Computed values

Task: estimate the PBEsol+D3(BJ) result for Zn2Ga2N2SO in Pm, #6 (remark: doubtful: it includes the strain energy of another functional's geometry).
Answer: mixing enthalpy with respect to Pmc21 ZnGaNO and Pmc21 ZnGaNS 64.91 meV/atom